Simulation summary

At the DD-RSH-CAM level, Sn replacing S in Ge4SeS3 (space group P-1) (an ordered alloy, on the 2i site with 3 Ge neighbours at a mean 2.43 Å) (remark: this charge state isn't settled) shows a minimum Sn–Ge interatomic distance in charge state +3 of 2.73 Å, an off-center distance of the Sn dopant, charge state +3 of 1.76 Å, a minimum Sn–Ge interatomic distance in charge state 0 of 2.68 Å, an off-center distance of the Sn dopant, charge state 0 of 0.06 Å, a minimum Sn–Ge interatomic distance in charge state -1 of 2.68 Å and an off-center distance of the Sn dopant, charge state -1 of 0.20 Å.